formula; theory; remark; adsorption energy from the free atom (negative if bound) [eV]
Ta adatom on Ir(100); RPBE; the same calculation in r2SCAN+rVV10 missed its lab check on metal adatoms; -8.443